GGA-PBEsol run on Si(100)-p(2×2) (clean, buckled dimers), band of the symmetric C-H stretch of CH3 bonded to C (4 modes per cell) at the reacting site after the step Hf(NEtMe)4 → Hf(NEtMe)3* + NEtMe*, computational cell 1.2 nm² in area (remark: not checked against measurements; the product may have lower forms; rough, from few k-points) finished: in-plane IR intensity per cell (x + y) = 71 km/mol